Relaxed structures from a DFT study of interstitial Ta in MgZnSe2 (P-4m2)

They can include metastable forms and reference structures, such as a clean host or a free molecule. Learned potentials proposed many of the starting structures, and made any amorphous part.

A periodic cell (Mg12Se24TaZn12, charge -1), relaxed in HSE06:
49
Lattice="-4.0806 -8.1612 -5.8158 4.0806 -8.1612 5.8158 -8.1612 4.0806 5.8158" pbc="T T T"
Zn -2.155 -10.254 -3.016
Zn -6.136 -6.052 -2.849
Se -6.368 -8.202 -1.69
Se -2.266 -8.259 -1.609
Se -2.02 -4.383 -1.476
Se -2.083 -11.958 -1.233
Mg -4.427 -8.329 -0.167
Mg -4.225 -4.122 -0.197
Mg -0.23 -8.368 -0.118
Mg -8.079 -4.187 -0.117
Mg 0.039 -12.209 0.136
Mg -4.153 -11.942 0.31
Se -4.467 -6.193 1.251
Se -0.062 -14.375 1.459
Se -8.292 -6.197 1.465
Se -4.138 -2.246 1.538
Se -0.124 -2.227 1.472
Se -8.194 -2.147 1.452
Se 0.188 -10.188 1.701
Se -3.951 -9.923 1.716
Zn -2.474 -7.422 1.788
Zn -6.07 -10.169 2.831
Zn -10.236 -2.203 2.792
Ta -0.208 -7.838 2.861
Zn -6.279 -6.24 2.893
Zn -6.197 -2.163 2.898
Zn -2.143 -2.136 2.9
Zn -1.493 -5.787 3.636
Zn 1.091 -5.856 3.914
Se -2.092 -12.142 4.104
Se -6.113 -0.072 4.224
Se -6.12 -12.274 4.279
Se 2.016 -8.54 4.291
Se -6.244 -4.212 4.254
Se -6.139 -8.176 4.377
Se -1.88 -8.666 4.555
Se -2.217 -3.806 4.677
Mg -4.048 -8.221 5.795
Mg -8.109 -0.184 5.77
Mg -8.154 3.966 5.778
Mg -4.148 -0.177 5.884
Mg 0.114 -8.252 6.051
Mg -4.419 -3.957 6.071
Se -7.296 -2.284 6.973
Se -3.948 -6.179 7.282
Se 0.038 -6.06 7.297
Se -4.13 -1.994 7.599
Zn -5.874 -6.502 8.717
Zn -1.958 -6.143 8.729

A periodic cell (Mg12Se24TaZn12, charge -2, net moment 1 μB), relaxed in HSE06:
49
Lattice="-4.0806 -8.1612 -5.8158 4.0806 -8.1612 5.8158 -8.1612 4.0806 5.8158" pbc="T T T"
Zn -2.15 -10.268 -3.025
Zn -6.146 -6.095 -2.831
Se -2.26 -8.269 -1.634
Se -6.353 -8.228 -1.646
Se -2.053 -4.392 -1.489
Se -2.069 -11.953 -1.242
Mg -4.233 -4.109 -0.168
Mg -4.377 -8.323 -0.143
Mg -0.269 -8.247 -0.053
Mg -8.076 -4.187 -0.1
Mg 0.047 -12.194 0.134
Mg -4.158 -11.969 0.276
Se -4.461 -6.19 1.273
Se -0.08 -14.374 1.45
Se -8.283 -6.212 1.463
Se -4.145 -2.195 1.524
Se -0.128 -2.231 1.474
Se -8.202 -2.144 1.464
Se 0.202 -10.188 1.668
Se -3.931 -9.964 1.7
Zn -2.421 -7.368 1.817
Zn -6.03 -10.187 2.83
Zn -10.255 -2.213 2.788
Ta -0.161 -7.829 2.86
Zn -6.271 -6.247 2.91
Zn -6.191 -2.174 2.903
Zn -2.155 -2.142 2.896
Zn -1.435 -5.796 3.693
Zn 1.169 -5.858 3.808
Se -2.093 -12.181 4.116
Se -6.114 -0.059 4.208
Se -6.117 -12.282 4.306
Se 2.013 -8.603 4.338
Se -6.271 -4.221 4.261
Se -6.125 -8.193 4.383
Se -1.955 -8.713 4.512
Se -2.243 -3.808 4.681
Mg -8.135 -0.179 5.739
Mg -4.02 -8.213 5.799
Mg -8.174 3.959 5.781
Mg -4.176 -0.205 5.9
Mg 0.008 -8.198 5.952
Mg -4.459 -3.946 6.085
Se -7.267 -2.192 6.91
Se -3.955 -6.168 7.29
Se 0.035 -6.062 7.311
Se -4.102 -2.007 7.635
Zn -5.895 -6.504 8.713
Zn -1.957 -6.131 8.726

A periodic cell (Mg12Se24TaZn12, charge -3, net moment 2 μB), relaxed in HSE06:
49
Lattice="-4.0806 -8.1612 -5.8158 4.0806 -8.1612 5.8158 -8.1612 4.0806 5.8158" pbc="T T T"
Zn -2.152 -10.261 -3.035
Zn -6.166 -6.14 -2.83
Se -2.254 -8.255 -1.67
Se -6.325 -8.263 -1.626
Se -2.046 -4.368 -1.468
Se -2.043 -11.918 -1.236
Mg -4.249 -4.097 -0.179
Mg -4.323 -8.365 -0.124
Mg -8.065 -4.178 -0.08
Mg -0.295 -8.267 -0.025
Mg -0.017 -0.151 -0.02
Mg 0.08 -12.184 0.132
Mg -4.167 -12.011 0.254
Se -4.519 -6.206 1.213
Se -0.091 -14.38 1.442
Se -8.296 -6.231 1.438
Se -0.14 -2.284 1.486
Se -8.217 -2.117 1.462
Se -4.143 -2.226 1.552
Se 0.133 -10.22 1.689
Se -3.87 -10.021 1.689
Zn -2.374 -7.153 1.766
Ta -0.173 -7.751 2.829
Zn -10.271 -2.176 2.787
Zn -5.931 -10.207 2.867
Zn -6.283 -6.301 2.892
Zn -6.211 -2.206 2.908
Zn -2.16 -2.2 2.945
Zn 1.188 -5.771 3.677
Zn -1.422 -5.729 3.7
Se -2.107 -12.22 4.106
Se -6.314 -4.281 4.219
Se -6.111 -0.056 4.171
Se -6.105 -12.305 4.335
Se 2.009 -8.544 4.375
Se -6.075 -8.207 4.403
Se -1.964 -8.776 4.515
Se -2.318 -3.805 4.77
Mg -3.957 -8.152 5.81
Mg -8.101 -0.251 5.754
Mg -0.018 -8.247 5.932
Mg -4.188 -0.235 5.892
Mg -4.647 -3.844 6.165
Se -7.065 -2.254 6.793
Se -4.017 -6.103 7.313
Se 0.021 -6.102 7.3
Se -4.002 -1.959 7.702
Zn -5.968 -6.435 8.742
Zn -1.984 -6.118 8.7

A periodic cell (Mg12Se24TaZn12, charge -1, net moment 2 μB), relaxed in HSE06:
49
Lattice="-4.0806 -8.1612 -5.8158 4.0806 -8.1612 5.8158 -8.1612 4.0806 5.8158" pbc="T T T"
Zn -2.112 -6.252 -2.975
Zn -2.143 -10.263 -2.944
Zn -6.191 -6.146 -2.788
Se -6.357 -8.252 -1.565
Se -2.244 -8.247 -1.563
Se -2.128 -4.249 -1.55
Se -2.099 -12.108 -1.324
Mg -4.298 -4.006 -0.208
Mg -4.351 -8.316 -0.075
Mg -8.127 -4.192 -0.089
Mg -0.002 -0.114 0.034
Mg 0.008 -12.285 0.082
Mg -4.049 -11.951 0.365
Se 0.592 -6.314 0.965
Se -4.477 -6.119 1.217
Se -0.102 -14.383 1.51
Se -8.304 -6.212 1.494
Se -8.228 -2.164 1.498
Se -0.111 -2.207 1.516
Se 0.077 -10.211 1.567
Se -4.107 -2.181 1.56
Se -3.995 -9.94 1.775
Zn -2.475 -6.986 2.095
Zn -6.118 -10.21 2.866
Ta -0.244 -7.931 2.86
Zn -6.261 -6.267 2.874
Zn -6.187 -2.142 2.88
Zn -2.123 -2.136 2.938
Zn 1.702 -6.035 3.284
Zn -1.007 -5.776 3.973
Se -2.172 -12.205 4.101
Se -6.12 -4.226 4.193
Se -6.159 -0.056 4.222
Se -6.17 -12.289 4.305
Se 2.008 -8.474 4.342
Se -6.142 -8.199 4.367
Se -1.94 -8.838 4.55
Se -2.1 -3.805 4.72
Mg -8.259 -4.316 5.56
Mg -8.22 -0.074 5.695
Mg -4.033 -8.27 5.793
Mg -4.237 -0.18 5.909
Mg -0.01 -8.208 5.989
Mg -4.322 -4.019 6.008
Se -3.997 -6.203 7.277
Se 0.001 -6.077 7.322
Se -4.237 -2.06 7.624
Zn -5.986 -6.376 8.643
Zn -1.998 -6.141 8.726

A periodic cell (Mg12Se24TaZn12, net moment 3 μB), relaxed in HSE06:
49
Lattice="-4.0806 -8.1612 -5.8158 4.0806 -8.1612 5.8158 -8.1612 4.0806 5.8158" pbc="T T T"
Ta -3.526 -8.392 -2.919
Zn -6.291 -6.016 -2.925
Se -6.032 -8.19 -1.661
Se -1.978 -12.098 -1.643
Se -6.226 -4.062 -1.477
Se -2.092 -4.045 -1.539
Se -2.099 -7.788 -0.944
Mg -3.997 -12.166 -0.111
Mg -4.138 -4.101 -0.024
Mg -8.27 -4.168 0.125
Mg 0.092 -8.178 0.198
Mg -4.27 -8.062 0.265
Se -7.706 -6.314 1.337
Se -0.437 -2.036 1.261
Se -0.16 -14.332 1.501
Se -0.029 -10.307 1.536
Se -4.098 -10.226 1.537
Se -8.191 -2.068 1.546
Se -4.275 -2.04 1.473
Se 0.064 -6.054 1.559
Se -4.04 -5.994 1.664
Zn -9.759 -5.942 2.552
Zn -2.272 -2.164 2.823
Zn -6.104 -10.254 2.923
Zn -2.063 -10.213 2.925
Zn 2.01 -10.196 2.903
Zn -1.959 -6.106 2.925
Zn -10.18 -1.992 2.929
Zn -6.201 -2.057 2.958
Zn -5.998 -6.143 3.073
Se 1.96 -8.111 4.188
Se -6.124 -12.29 4.289
Se -2.034 -8.162 4.278
Se -2.047 -4.07 4.32
Se -6.089 0.005 4.297
Se -6.09 -8.236 4.35
Se -6.154 -4.078 4.374
Mg -8.197 -8.203 5.749
Mg -3.996 -0.165 5.724
Mg -8.177 -0.048 5.745
Mg -4.038 -8.209 5.832
Mg 0.002 -8.157 5.795
Mg -4.073 -4.135 5.842
Se -0.074 -6.071 7.243
Se -4.11 -6.171 7.34
Se -4.044 -2.095 7.338
Zn -2.061 -6.129 8.684
Zn -6.073 -1.931 8.744
Mg -4.161 -4.069 11.459

A periodic cell (Mg12Se24TaZn12, charge +5), relaxed in DD-RSH-CAM:
49
Lattice="-4.0806 -8.1612 -5.8158 4.0806 -8.1612 5.8158 -8.1612 4.0806 5.8158" pbc="T T T"
Zn -2.089 -10.204 -2.904
Zn -6.543 -6.171 -2.64
Zn -2.052 -6.134 -2.569
Se -2.164 -12.245 -1.562
Se -6.02 -4.092 -1.558
Se -6.126 -8.228 -1.534
Se -2.081 -8.222 -1.48
Se -2.023 -4.037 -1.488
Mg -0.335 -12.023 0.019
Mg -8.093 -8.172 0.039
Mg -4.13 -8.156 -0.002
Mg -7.889 -4.279 0.034
Mg -4.025 -4.144 0.033
Mg -0.021 -4.125 0.046
Mg -0.255 -0.277 -0.039
Mg -0.091 -8.131 0.064
Se 0.078 -14.318 1.407
Se -4.106 -2.053 1.449
Se -8.268 -1.987 1.407
Se -4.048 -10.199 1.488
Se -4.052 -6.165 1.527
Se -0.038 -6.121 1.517
Se -0.011 -2.107 1.538
Se -0.042 -10.158 1.553
Se -8.159 -6.172 1.587
Zn -6.137 -10.206 2.579
Zn -6.066 -5.7 2.675
Zn -2.072 -10.165 2.93
Zn 1.957 -10.207 2.925
Zn -2.015 -6.078 2.931
Zn 1.955 -6.114 2.899
Zn -2.076 -2.097 2.859
Zn -5.628 -2.047 3.275
Se 1.963 -8.155 4.246
Se -2.021 -8.143 4.284
Se -2.134 -4.065 4.3
Se -6.091 -12.147 4.428
Se -6.197 -8.253 4.417
Se -6.178 -4.08 4.419
Se -6.105 0.02 4.403
Mg -0.106 -4.02 5.745
Ta -6.137 -10.196 5.826
Mg -0.009 -8.17 5.79
Mg -3.92 -7.835 5.766
Mg -4.078 -4.056 5.851
Se -0.007 -6.08 7.242
Se -4.165 -2.029 7.34
Se -4.117 -6.032 7.424
Zn -2.017 -6.559 8.439

A periodic cell (Mg12Se24TaZn12, charge +4, net moment 1 μB), relaxed in DD-RSH-CAM:
49
Lattice="-4.0806 -8.1612 -5.8158 4.0806 -8.1612 5.8158 -8.1612 4.0806 5.8158" pbc="T T T"
Zn -2.083 -10.208 -2.892
Zn -6.484 -6.152 -2.674
Zn -2.052 -6.131 -2.626
Se -2.137 -12.247 -1.54
Se -6.127 -8.213 -1.529
Se -2.073 -8.209 -1.477
Se -6.044 -4.079 -1.538
Se -2.028 -4.046 -1.485
Mg -0.262 -12.07 0.023
Mg -8.11 -8.171 0.028
Mg -4.122 -8.156 0
Mg -7.958 -4.232 0.027
Mg -4.039 -4.131 0.026
Mg -0.024 -4.123 0.046
Mg -0.197 -0.22 -0.025
Mg -0.077 -8.135 0.061
Se -8.231 -2.004 1.45
Se 0.039 -14.313 1.455
Se -4.062 -10.197 1.491
Se -0.036 -10.164 1.547
Se -4.057 -6.155 1.522
Se -0.031 -6.123 1.524
Se -0.005 -2.098 1.532
Se -4.094 -2.049 1.459
Se -8.173 -6.165 1.564
Zn -6.144 -10.208 2.632
Zn -6.087 -5.767 2.696
Zn -2.069 -10.167 2.922
Zn 1.966 -10.202 2.932
Zn -2.022 -6.089 2.934
Zn 1.971 -6.117 2.91
Zn -2.061 -2.086 2.866
Zn -5.719 -2.045 3.205
Se 1.979 -8.156 4.27
Se -2.029 -8.146 4.294
Se -2.113 -4.066 4.301
Se -6.099 -12.187 4.38
Se -6.181 -8.217 4.379
Se -6.177 -4.082 4.394
Se -6.118 0.016 4.384
Ta -6.144 -10.198 5.823
Mg -0.01 -8.166 5.794
Mg -3.954 -7.922 5.79
Mg -4.08 -4.06 5.834
Mg -0.084 -4.029 5.759
Se -0.016 -6.086 7.258
Se -4.158 -2.033 7.328
Se -4.129 -6.046 7.392
Zn -2.042 -6.48 8.48

A periodic cell (Mg12Se24TaZn12, charge +3, net moment 2 μB), relaxed in DD-RSH-CAM:
49
Lattice="-4.0806 -8.1612 -5.8158 4.0806 -8.1612 5.8158 -8.1612 4.0806 5.8158" pbc="T T T"
Zn -6.002 -6.165 -2.862
Se -6.174 -8.22 -1.556
Se -2.009 -12.239 -1.485
Se -2.017 -8.203 -1.5
Se -5.96 -3.99 -1.458
Se -2.114 -4.028 -1.541
Mg -4.109 -8.227 -0.101
Mg 0.007 -12.288 0.043
Mg -8.154 -4.075 0.027
Mg -0.005 -0.064 0.017
Mg -3.978 -4.437 0.235
Se -4.061 -2.092 1.292
Se -4.304 -10.227 1.427
Se 0.01 -14.332 1.494
Se -8.123 -6.147 1.457
Se -0.007 -6.126 1.462
Se 0.054 -2.091 1.477
Se -8.17 -2.047 1.516
Se 0.019 -10.204 1.658
Se -4.065 -6.402 1.654
Zn -2.388 -10.214 2.747
Zn -1.953 -2.076 2.841
Zn -6.178 -6.176 2.942
Zn -1.962 -6.159 2.9
Zn -10.142 -6.143 2.874
Zn 1.981 -6.056 2.878
Zn -10.214 -2.142 2.867
Zn -6.155 -2.087 2.882
Zn -6.252 -10.202 2.987
Se -2.057 -4.106 4.229
Ta 0.037 -10.232 4.312
Se -1.885 -8.29 4.335
Se 1.927 -8.272 4.315
Se -6.105 -4.11 4.279
Se -6.1 -0.052 4.256
Se -6.126 -12.234 4.359
Se -6.124 -8.173 4.373
Mg -0.021 -4.07 5.722
Mg -4.052 -8.245 5.785
Mg -8.134 -4.068 5.795
Mg -4.065 -4.03 5.756
Mg -4.101 -0.057 5.829
Mg -8.125 -0.007 5.772
Mg 0.011 -7.892 6.098
Se -3.832 -6.132 7.174
Se -4.144 -2.086 7.357
Se 0.084 -5.894 7.481
Zn -5.71 -6.14 8.564
Zn -1.968 -6.104 8.827

A periodic cell (Mg12Se24TaZn12, charge +2, net moment 3 μB), relaxed in DD-RSH-CAM:
49
Lattice="-4.0806 -8.1612 -5.8158 4.0806 -8.1612 5.8158 -8.1612 4.0806 5.8158" pbc="T T T"
Zn -6.106 -6.213 -2.934
Zn -2.019 -10.468 -2.72
Zn -2.018 -5.877 -2.726
Se -5.892 -4.098 -1.679
Se -2.058 -8.174 -1.563
Se -6.135 -8.159 -1.468
Se -2.063 -12.42 -1.411
Se -1.99 -3.908 -1.443
Mg -7.842 -4.089 -0.211
Mg -4.112 -8.187 0.023
Mg -4.036 -4.069 0.043
Se -0.025 -10.208 1.406
Se 0.087 -14.41 1.479
Se -4.102 -10.219 1.535
Se -4.1 -6.13 1.486
Se -0.069 -6.096 1.455
Se -8.209 -6.035 1.494
Ta -10.184 -4.092 1.501
Se -8.207 -2.135 1.484
Se -4.079 -2.019 1.504
Se 0.071 -1.939 1.515
Zn -2.019 -10.146 2.85
Zn -6.095 -6.077 2.926
Zn -2.076 -6.123 2.914
Zn -6.09 -2.088 2.922
Zn -2.068 -2.002 2.939
Zn -6.114 -10.172 2.965
Se 1.823 -8.167 4.183
Se -2.105 -8.167 4.304
Se -6.135 -8.126 4.304
Se -6.087 -4.079 4.33
Se -2.023 -4.065 4.273
Se -6.105 -0.041 4.307
Se -6.095 -12.241 4.489
Mg 3.81 -8.187 5.587
Mg -8.125 -8.215 5.819
Mg -4.118 -8.153 5.823
Mg -0.106 -8.138 5.834
Mg -8.137 -4.056 5.775
Mg -4.03 -4.072 5.822
Mg -8.086 0.044 5.835
Mg -4.1 -0.015 5.84
Mg -0.063 -4.094 5.861
Se -4.033 -6.114 7.344
Se -0.007 -6.12 7.367
Se -4.06 -2.045 7.362
Zn -6.151 -6.088 8.589
Zn -6.176 -2.069 8.611
Zn -2.023 -6.147 8.793

A periodic cell (Mg12Se24TaZn12, charge +1, net moment 2 μB), relaxed in DD-RSH-CAM:
49
Lattice="-4.0806 -8.1612 -5.8158 4.0806 -8.1612 5.8158 -8.1612 4.0806 5.8158" pbc="T T T"
Zn -6.127 -6.242 -2.963
Zn -2.02 -10.505 -2.68
Zn -1.998 -5.816 -2.71
Se -5.898 -4.144 -1.677
Se -2.072 -8.393 -1.455
Se -2.085 -12.501 -1.423
Se -6.155 -8.144 -1.419
Se -1.976 -3.871 -1.368
Mg -7.84 -4.111 -0.179
Mg -4.112 -8.201 0.057
Mg -8.188 -8.117 0.093
Mg -4.062 -4.046 0.063
Se -0.095 -14.474 1.354
Se -0.025 -10.267 1.415
Se -0.062 -6.11 1.44
Se -8.02 -2.157 1.39
Se -4.101 -6.119 1.504
Se -4.041 -1.999 1.537
Se -4.115 -10.235 1.572
Se -8.226 -5.98 1.574
Se 0.105 -1.881 1.585
Ta -10.187 -3.875 1.701
Zn -2.015 -10.186 2.872
Zn -6.104 -6.063 2.948
Zn -2.059 -6.117 2.907
Zn -6.07 -2.063 2.934
Zn -6.117 -10.189 3.017
Zn -2.025 -1.978 2.963
Se 1.816 -8.219 4.161
Se -2.074 -8.165 4.285
Se -6.121 -8.119 4.333
Se -2.018 -4.065 4.286
Se -6.077 -4.06 4.362
Se -6.106 -0.016 4.359
Se -6.095 -12.205 4.555
Mg 3.802 -8.236 5.588
Mg -8.156 -8.267 5.806
Mg -4.073 -8.173 5.828
Mg -0.088 -8.135 5.84
Mg -8.151 -4.105 5.789
Mg -4.02 -4.068 5.842
Mg -0.052 -4.098 5.874
Mg -8.075 0.096 5.911
Se -4.033 -6.121 7.356
Se -0.066 -6.121 7.388
Se -4.047 -2.037 7.375
Zn -6.16 -6.135 8.591
Zn -6.174 -2.126 8.61
Zn -2.049 -6.111 8.852

A periodic cell (Mg12Se24TaZn12, net moment 1 μB), relaxed in DD-RSH-CAM with forces of up to 0.16 eV/Å left:
49
Lattice="-4.0806 -8.1612 -5.8158 4.0806 -8.1612 5.8158 -8.1612 4.0806 5.8158" pbc="T T T"
Zn -6.106 -6.017 -2.893
Zn -2.523 -9.697 -2.43
Se -2.16 -4.094 -1.714
Se -2.034 -12.543 -1.539
Se -6.067 -4.037 -1.457
Se -1.954 -7.695 -1.271
Se -6.273 -7.795 -1.223
Mg -4.104 -8.037 0.035
Mg -8.143 -4.158 0.028
Mg -3.995 -3.997 0.047
Mg -4.023 -12.229 0.091
Mg -8.394 -7.967 0.189
Se 0.168 -2.238 0.769
Se -0.033 -14.378 1.431
Se -0.014 -10.212 1.403
Se -8.066 -2.05 1.438
Se -4.011 -10.132 1.471
Se -4.136 -6.045 1.565
Se 0.021 -6.019 1.554
Se -3.754 -2.036 1.598
Se -8.405 -5.993 1.748
Zn -5.9 -2.077 2.726
Zn -10.169 -1.991 2.697
Zn -6.05 -10.168 2.859
Zn -1.998 -10.244 2.904
Zn -2.132 -6.348 2.906
Zn -6.244 -6.079 2.881
Ta 0.047 -3.53 2.864
Zn -1.505 -1.553 3.351
Se -6.02 -0.081 4.143
Se -6.023 -12.223 4.207
Se 2.02 -8.299 4.221
Se -1.961 -8.28 4.346
Se -6.117 -8.151 4.277
Se -1.938 -4.358 4.311
Se -6.059 -4.03 4.277
Mg -8.187 -0.29 5.349
Mg -4.015 -4.05 5.74
Mg -8.142 -8.204 5.778
Mg -4.056 -8.182 5.757
Mg -8.019 -4.033 5.84
Mg 0.081 -8.23 5.874
Se -4.026 -6.109 7.223
Se -3.997 -2.017 7.233
Se 0.055 -6.136 7.32
Zn -6.085 -6.165 8.57
Zn -2.012 -6.139 8.677
Zn -5.971 -2.263 8.653
Mg -4.041 -4.047 11.404

A periodic cell (Mg12Se24TaZn12, charge -1), relaxed in DD-RSH-CAM:
49
Lattice="-4.0806 -8.1612 -5.8158 4.0806 -8.1612 5.8158 -8.1612 4.0806 5.8158" pbc="T T T"
Zn -2.144 -10.252 -3.008
Zn -6.14 -6.046 -2.858
Se -6.391 -8.202 -1.691
Se -2.272 -8.258 -1.584
Se -2.021 -4.376 -1.459
Se -2.073 -11.959 -1.219
Mg -4.453 -8.327 -0.188
Mg -4.233 -4.124 -0.205
Mg -0.216 -8.389 -0.13
Mg -8.079 -4.175 -0.119
Mg 0.043 -12.211 0.143
Mg -4.137 -11.944 0.31
Se -4.467 -6.194 1.224
Se -0.06 -14.377 1.449
Se -8.29 -6.184 1.448
Se -8.198 -2.144 1.449
Se -4.135 -2.259 1.526
Se -0.116 -2.228 1.471
Se 0.184 -10.196 1.689
Se -3.973 -9.908 1.693
Zn -2.493 -7.479 1.777
Ta -0.205 -7.84 2.85
Zn -10.24 -2.202 2.806
Zn -6.079 -10.167 2.861
Zn -6.267 -6.244 2.879
Zn -6.194 -2.165 2.898
Zn -2.141 -2.146 2.898
Zn -1.492 -5.787 3.655
Zn 1.157 -5.88 3.887
Se -2.099 -12.132 4.104
Se -6.122 -0.068 4.233
Se -6.124 -12.279 4.294
Se 2.023 -8.525 4.312
Se -6.228 -4.222 4.261
Se -6.133 -8.168 4.4
Se -1.871 -8.639 4.563
Se -2.209 -3.79 4.706
Mg -4.036 -8.224 5.797
Mg -8.115 -0.182 5.776
Mg -8.151 3.96 5.787
Mg -4.158 -0.167 5.887
Mg 0.113 -8.26 6.055
Mg -4.412 -3.946 6.079
Se -7.328 -2.294 6.956
Se -3.954 -6.177 7.266
Se 0.037 -6.061 7.276
Se -4.141 -1.978 7.604
Zn -5.879 -6.493 8.72
Zn -1.961 -6.142 8.721

A periodic cell (Mg12Se24TaZn12, charge -2, net moment 1 μB), relaxed in DD-RSH-CAM with forces of up to 0.11 eV/Å left:
49
Lattice="-4.0806 -8.1612 -5.8158 4.0806 -8.1612 5.8158 -8.1612 4.0806 5.8158" pbc="T T T"
Zn -2.147 -10.267 -3.021
Zn -6.146 -6.083 -2.838
Se -2.263 -8.265 -1.614
Se -6.37 -8.224 -1.645
Se -2.052 -4.391 -1.464
Se -2.057 -11.949 -1.224
Mg -4.397 -8.33 -0.157
Mg -4.238 -4.103 -0.172
Mg -8.072 -4.181 -0.101
Mg -0.26 -8.257 -0.049
Mg 0.051 -12.195 0.14
Mg -4.147 -11.967 0.276
Se -4.469 -6.192 1.246
Se -0.08 -14.377 1.434
Se -8.282 -6.208 1.447
Se -4.145 -2.193 1.509
Se -0.125 -2.232 1.463
Se -8.202 -2.142 1.453
Se 0.199 -10.197 1.663
Se -3.935 -9.959 1.686
Zn -2.439 -7.402 1.807
Zn -6.031 -10.188 2.849
Ta -0.161 -7.844 2.849
Zn -10.257 -2.208 2.792
Zn -6.269 -6.249 2.906
Zn -6.19 -2.173 2.902
Zn -2.155 -2.149 2.896
Zn -1.437 -5.804 3.71
Zn 1.211 -5.871 3.8
Se -2.096 -12.163 4.121
Se -6.117 -0.059 4.222
Se -6.115 -12.283 4.321
Se 2.02 -8.594 4.343
Se -6.267 -4.223 4.271
Se -6.123 -8.193 4.399
Se -1.958 -8.693 4.516
Se -2.241 -3.801 4.707
Mg -8.132 -0.185 5.748
Mg -4.019 -8.214 5.799
Mg -8.174 3.955 5.779
Mg 0.011 -8.2 5.941
Mg -4.182 -0.202 5.903
Mg -4.462 -3.94 6.089
Se -7.274 -2.196 6.914
Se -3.956 -6.164 7.272
Se 0.036 -6.062 7.29
Se -4.107 -2 7.632
Zn -5.896 -6.505 8.715
Zn -1.959 -6.131 8.722

A periodic cell (Mg12Se24TaZn12, charge -3, net moment 2 μB), relaxed in DD-RSH-CAM:
49
Lattice="-4.0806 -8.1612 -5.8158 4.0806 -8.1612 5.8158 -8.1612 4.0806 5.8158" pbc="T T T"
Zn -2.149 -10.262 -3.031
Zn -6.166 -6.128 -2.835
Se -2.256 -8.253 -1.654
Se -6.34 -8.261 -1.625
Se -2.045 -4.367 -1.443
Se -2.035 -11.916 -1.22
Mg -4.253 -4.096 -0.182
Mg -4.341 -8.374 -0.139
Mg -8.062 -4.172 -0.081
Mg -0.286 -8.284 -0.021
Mg -0.014 -0.155 -0.018
Mg 0.082 -12.191 0.135
Mg -4.157 -12.006 0.259
Se -4.533 -6.211 1.184
Se -0.09 -14.385 1.43
Se -8.297 -6.225 1.423
Se -0.138 -2.286 1.477
Se -4.145 -2.223 1.533
Se -8.217 -2.114 1.451
Se 0.128 -10.241 1.681
Se -3.87 -10.012 1.677
Zn -2.385 -7.175 1.75
Ta -0.161 -7.775 2.815
Zn -10.272 -2.171 2.792
Zn -5.929 -10.208 2.884
Zn -6.283 -6.305 2.888
Zn -6.21 -2.206 2.906
Zn -2.164 -2.209 2.944
Zn 1.236 -5.79 3.667
Zn -1.42 -5.74 3.719
Se -2.111 -12.2 4.111
Se -6.309 -4.283 4.229
Se -6.113 -0.056 4.184
Se -6.104 -12.307 4.351
Se 2.022 -8.535 4.382
Se -6.076 -8.208 4.418
Se -1.974 -8.733 4.516
Se -2.316 -3.799 4.798
Mg -3.963 -8.148 5.813
Mg -8.098 -0.254 5.763
Mg -0.013 -8.245 5.918
Mg -4.191 -0.23 5.894
Mg -4.653 -3.837 6.172
Se -7.072 -2.257 6.796
Se -4.022 -6.096 7.299
Se 0.021 -6.101 7.283
Se -4.007 -1.95 7.699
Zn -5.971 -6.436 8.744
Zn -1.987 -6.117 8.696

A periodic cell (Mg12Se24TaZn12, charge -1, net moment 2 μB), relaxed in DD-RSH-CAM with forces of up to 0.13 eV/Å left:
49
Lattice="-4.0806 -8.1612 -5.8158 4.0806 -8.1612 5.8158 -8.1612 4.0806 5.8158" pbc="T T T"
Zn -2.114 -6.251 -2.971
Zn -2.144 -10.263 -2.94
Zn -6.191 -6.135 -2.796
Se -6.368 -8.248 -1.562
Se -2.242 -8.246 -1.541
Se -2.126 -4.249 -1.53
Se -2.098 -12.109 -1.308
Mg -4.303 -3.999 -0.216
Mg -4.364 -8.32 -0.088
Mg -8.125 -4.188 -0.09
Mg -0.007 -0.119 0.027
Mg 0.006 -12.288 0.085
Mg -4.038 -11.939 0.376
Se 0.582 -6.323 0.97
Se -4.491 -6.119 1.183
Se -0.102 -14.389 1.493
Se -8.306 -6.209 1.479
Se -8.229 -2.164 1.486
Se -4.106 -2.184 1.548
Se -0.11 -2.209 1.502
Se 0.069 -10.218 1.552
Se -3.983 -9.924 1.768
Zn -2.496 -7.001 2.09
Zn -6.109 -10.209 2.877
Ta -0.244 -7.949 2.856
Zn -6.259 -6.27 2.869
Zn -6.187 -2.141 2.88
Zn -2.122 -2.142 2.94
Zn 1.724 -6.043 3.283
Zn -1.005 -5.779 3.992
Se -2.177 -12.188 4.103
Se -6.114 -4.23 4.201
Se -6.162 -0.056 4.236
Se -6.168 -12.29 4.319
Se 2.012 -8.471 4.343
Se -6.144 -8.199 4.383
Se -1.939 -8.814 4.57
Se -2.097 -3.797 4.749
Mg -8.249 -4.32 5.56
Mg -8.217 -0.085 5.703
Mg -4.036 -8.273 5.794
Mg -4.239 -0.176 5.907
Mg 0.004 -8.214 5.989
Mg -4.323 -4.019 6.01
Se -3.998 -6.203 7.26
Se 0.001 -6.075 7.301
Se -4.231 -2.056 7.61
Zn -5.99 -6.379 8.64
Zn -1.998 -6.141 8.723
